Crystal & Symmetry & Case & Functional & Remark & Result \\
\hline
TaMoSi$_4$C$_6$ & P3m1, no. 156 & - & PBEsol & - & density of states within about 0.4 eV of the Fermi level 0.322 states/eV per atom \\
W3VSi2C6 & P3m1 & at 2.5 GPa & r²SCAN+SOC & - & density of states within about 0.4 eV of the Fermi level 0.457 states/eV per atom \\
Nd$_2$Ir$_3$Pt intermetallic & R$\bar{3}$m, no. 166 & - & PBEsol & - & density of states within about 0.4 eV of the Fermi level 2.389 states/eV per atom; spin polarisation near the Fermi level 76.44 %; largest spin moment on one atom 3.014 μB; energy of mixing from NdPt2 and NdIr2 in the Fd-3m structure 9.290 meV/atom \\
titanium niobium boride (TiNbB$_4$) & Pmma, no. 51 & 2:2 superlattice & r²SCAN+SOC & - & density of states within about 0.4 eV of the Fermi level 0.257 states/eV per atom \\
Ta$_{10}$ZrV intermetallic & C2/m, no. 12 & - & r2SCAN & - & density of states within about 0.4 eV of the Fermi level 1.388 states/eV per atom \\
Ti$_3$V$_2$WRh$_3$Ga$_3$ & Imm2, no. 44 & - & PBEsol & - & density of states within about 0.4 eV of the Fermi level 0.640 states/eV per atom; spin polarisation near the Fermi level -5.71 %; shear modulus (Hill average) 80.72 GPa; Young's modulus (Hill average) 211.7 GPa; highest zone-centre vibration of the computed cell 285.0 cm⁻¹; largest spin moment on one atom 2.261 μB \\
NiPdAu$_2$In$_8$ intermetallic & I4/mmm, no. 139 & in the NiPdAu$_2$Sn$_8$ lattice & PBEsol & - & density of states within about 0.4 eV of the Fermi level 0.401 states/eV per atom \\
Ba$_6$NaCd$_2$In$_3$ intermetallic & Immm, no. 71 & (010)-plane biaxial strain: +2% & N12 & - & density of states within about 0.4 eV of the Fermi level 0.843 states/eV per atom; energy relative to the unstrained cell 2.940 meV/atom; mean in-plane stress, positive in tension 0.597 GPa \\
barium niobium tin oxide (Ba$_3$NbSn$_2$O$_9$) & P$\bar{3}$m1, no. 164 & - & HSE06 & - & density of states within about 0.4 eV of the Fermi level 0.125 states/eV per atom \\
vanadium silicide (VSi) & P2$_1$3, no. 198 & - & HSE06 & - & density of states within about 0.4 eV of the Fermi level 0.353 states/eV per atom; highest zone-centre vibration of the computed cell 481.8 cm⁻¹ \\
barium copper oxide (Ba$_2$CuO$_3$) & Immm, no. 71 & - & HSE06 & - & density of states within about 0.4 eV of the Fermi level 0.104 states/eV per atom; highest zone-centre vibration of the computed cell 463.9 cm⁻¹ \\
ZrTi2Ag3Zn3In3 & Cmm2 & - & PBEsol & - & density of states within about 0.4 eV of the Fermi level 0.535 states/eV per atom; shear modulus (Hill average) 43.00 GPa; Young's modulus (Hill average) 113.8 GPa; highest zone-centre vibration of the computed cell 231.6 cm⁻¹; energy of mixing from TiAgZnIn and ZrAgZnIn in the P4mm structure 3.188 meV/atom; Poisson's ratio (Hill average) 0.323 \\
ZrTa3Si2Ge2Te4 & Fmm2 & - & LDA (VWN) & - & density of states within about 0.4 eV of the Fermi level 0.413 states/eV per atom \\
TiSi$_4$TaC$_6$ & P3m1, no. 156 & +2.4% biaxial strain parallel to (10$\bar{1}$0), zero out-of-plane strain & HSE06 & doubtful: the average over energy may be far from the value at the Fermi level itself, and can even change the other way & density of states within about 0.4 eV of the Fermi level 0.148 states/eV per atom \\
Ga$_5$AlN$_4$As$_2$ & P3m1, no. 156 & - & r2SCAN & - & density of states within about 0.4 eV of the Fermi level 0.090 states/eV per atom \\
tungsten rhodium oxide (WRhO$_4$) & Cmmm, no. 65 & in the WCrO$_4$ lattice & optB88-vdW & - & density of states within about 0.4 eV of the Fermi level 0.232 states/eV per atom \\